Simulation summary

We ran HISS on the C_i–Ga_Si center in Si (silicon) (spin-polarized, total moment 1 μB at charge state 0 and 0 μB at charge state -1, not the lowest-energy structure but a metastable one at charge state -1) and found that its mass-weighted lattice relaxation ΔQ between the 0 and -1 charge states is 0.81 amu^½ Å and its largest shift in atomic position between the relaxed 0 and -1 charge states is 0.05 Å.

We ran r2SCAN meta-GGA on a Ga atom (bonded to 5 O; 3.43 Å from the defect) at an O vacancy (charge 0; the missing O was bonded to 1 In and 2 Ga; nearest metals Ga at 1.4 Å, Ga at 2.0 Å, In at 2.1 Å, Ga at 3.4 Å and Ga at 3.4 Å) in amorphous In-Ga-O with In:Ga = 1:2 (remark: such values missed their lab check; a learned potential made the glass) and found that its quadrupole interaction constant C_Q of the ⁷¹Ga nucleus is -23.0 MHz and its asymmetry parameter η of the electric field gradient tensor is 0.20.

We ran HSE06 hybrid DFT on O vacancy with added H near the amorphous Al2O3/amorphous InGaZnO4 interface (within non-crystalline Al2O3, 5.1 Å from interface no. 2) (remark: one site in one model; includes a wider rearrangement of the stack; a lower structure may be missing; the passivant doesn't stay bonded at the defect; not checked against measurements) and found that its binding energy with respect to atomic H (positive = exothermic binding), q = +2 → +2 is -0.38 eV.

We ran ωB97X-D3(BJ) on gaseous BH(OtBu)⁻ (singlet, anion of: (tert-butoxo)hydridoboron) and found that its Hirshfeld atomic charge of B is -0.40 e, its Hirshfeld charge of the monatomic H ligand on the B center is -0.17 e and its total Hirshfeld charge of the OC(CH₃)₃ fragment is -0.43 e.

We ran r2SCAN molecular dynamics on one impact of a neutral 14 eV Ar atom on (0001) face of graphite (incident angle 45° (0° = normal), undeflected path 1.90 Å from one C and 0.92 Å from a second, both in the top layer, sample at 0 K, depths referenced to the topmost host atom, negative outward) (remark: one trajectory, not a mean) and found that its projectile kinetic energy E_k at time 1.3 fs is 14.03 eV, its projectile kinetic energy E_k at time 9.2 fs is 13.91 eV, its projectile kinetic energy E_k at time 17.2 fs is 13.28 eV, its projectile kinetic energy E_k at time 25.5 fs is 11.22 eV, its projectile kinetic energy E_k at time 35 fs is 7.60 eV and its projectile kinetic energy E_k at time 46.4 fs is 6.02 eV.

We ran r2SCAN meta-GGA on the v_Si–v_N center in β-silicon nitride (3-fold Si-coordinated N site, mean distance 1.74 Å, total magnetic moment 0 μB for q = -1 and 1 μB for q = -2, metastable configuration for q = -2) (remark: one charge is never the lowest (negative U); such energies were too low in their lab check) and found that its vertical transition energy for radiative electron capture, initial charge state -1 is 0.16 eV and its optical ionization energy (vertical) for hole detrapping from charge -1 is 4.83 eV.

We ran rev-vdW-DF2 on MoF4* → MoF3* + F* on the Si-terminated (10-11) surface of hexagonal MoSi2 and found that its length of the breaking Mo-F bond in the transition state is 2.97 Å, its absolute value of the transition-state imaginary frequency, frozen slab is 16 cm^-1, its q_ads(TS), net Bader charge is -1.00 e and its ΔZPE‡ (forward) is -0.02 eV.

We ran GGA-PBEsol on Pca2₁ Hf0.5Zr0.5O2 with 6.25% Ge on the cation sites (ε_xx = ε_yy = +3% referred to the polar phase's (001) plane, this phase's own lowest-energy orientation, one SQS realization, Hf15Zr15Ge2O64) (remark: not checked against measurements; the best-oriented polar phase is strongly distorted) and found that its shortest pseudocubic lattice parameter is 4.938 Å, its pseudocubic lattice parameter b_pc, with a_pc ≤ b_pc ≤ c_pc is 5.165 Å and its long-axis lattice parameter of the pseudocubic cell is 5.425 Å.